First-principles data

Within r2SCAN, BaPd in Cmcm, #63 is found to have a mean atomic volume of 31 Å^3/atom.